Crystal  Space group  Case  Method  Remark  Result
Hf5BN4  I4/m, #87  -  SCAN  -  density of states within about 0.4 eV of the Fermi level 0.238 states/eV per atom
Au2Nb3  I4/mmm, #139  Ru_Nb (next to 2 Au and 12 Nb), 1 in 15  GGA-PBEsol  -  density of states within about 0.4 eV of the Fermi level 0.637 states/eV per atom
Al6RhBa  P4/mmm, #123  -  LDA  -  density of states within about 0.4 eV of the Fermi level 0.385 states/eV per atom
CuSbAs2  I-42d  -  optPBE-vdW  -  density of states within about 0.4 eV of the Fermi level 0.236 states/eV per atom
Ba2Pt6GaAs  R-3m  neutral Pt vacancy, 30-atom cell  HSE  -  density of states within about 0.4 eV of the Fermi level 0.258 states/eV per atom
SnFe3  P6_3/mmc, #194  Ni_Fe, 1 in 18  r²SCAN  -  density of states within about 0.4 eV of the Fermi level 0.523 states/eV per atom; spin polarisation near the Fermi level -27.44 %; net spin moment of the cell 43.35 μB; largest spin moment on one atom 2.662 μB
W3TaS5Se3  Pm, #6  neutral v_S (site 5 of 5), 24-atom cell  SOGGA  doubtful: the average over energy may be far from the value at the Fermi level itself, and can even change the other way  density of states within about 0.4 eV of the Fermi level 0.163 states/eV per atom
Al4Cu3Pt2  P2/m, #10  neutral v_Cu (next to 5 Al, 2 Cu and 3 Pt), 36-atom cell  LDA  -  density of states within about 0.4 eV of the Fermi level 0.369 states/eV per atom
AlNiCo2  R3m, #160  -  optPBE-vdW  -  density of states within about 0.4 eV of the Fermi level 1.069 states/eV per atom; spin polarisation near the Fermi level -39.64 %; largest spin moment on one atom 1.607 μB
InZnLaCa  F-43m, #216  Pb_In, 1 in 8  HSE  -  density of states within about 0.4 eV of the Fermi level 0.464 states/eV per atom
Rh6CaAs4  P-6m2, #187  Zn_As (9-fold site), 1 in 12  SG4  -  density of states within about 0.4 eV of the Fermi level 0.489 states/eV per atom
Al4NiIr2Ru  P4mm, #99  neutral Ru_Ir (14-fold site), 32-atom cell  r²SCAN  -  density of states within about 0.4 eV of the Fermi level 0.243 states/eV per atom